{"formula": "tetragonal barium magnesium tin silicide (BaMg4Sn2Si)", "sg": "P4/mmm, no. 123", "case": "in the unit cell of BaMg4Ge2Si", "xc": "DFT (LDA)", "density of states within about 0.2 eV of the Fermi energy [states/eV per atom]": 0.257}
{"formula": "hexagonal nickel molybdenum phosphide (NiMoP2)", "sg": "P6_3/mmc, no. 194", "xc": "DFT-r2SCAN", "a-axis lattice constant [Å]": 3.334, "c [Å]": 11.12, "ρ [g/cm3]": 6.720, "average nearest-neighbor distance [Å]": 2.335}
{"formula": "PtPbF6", "sg": "R-3", "xc": "DFT-HSE06", "mean atomic volume [Å^3/atom]": 18}
{"formula": "tetragonal intermetallic V3Mo2Pd", "sg": "P4/mmm, no. 123", "xc": "PET-MAD-S 1.6 (machine-learned potential)", "C44 [GPa]": 83.06, "ν (Hill average)": 0.299, "longitudinal acoustic velocity (polycrystalline average) [km s⁻¹]": 5.824, "aggregate shear-wave velocity V_S [km s⁻¹]": 3.121, "Debye temperature (elastic) [K]": 426.9}
{"formula": "CaAgInSi2", "sg": "I-4m2", "xc": "DFT-HSE06", "ΔE_f [eV/atom]": -0.2}
{"formula": "SbSO3F", "sg": "P21/m", "xc": "SevenNet-0 (machine-learned potential)", "mean atomic volume [Å^3/atom]": 18}
{"formula": "tetragonal hafnium niobium arsenide (Hf2NbAs)", "sg": "P4/mmm, no. 123", "xc": "SCAN+rVV10", "ΔE_f [eV/atom]": -0.5}
{"formula": "trigonal Rb2La2SSe3", "sg": "P3m1, no. 156", "xc": "DFT-HSE06", "mean atomic volume [Å^3/atom]": 33}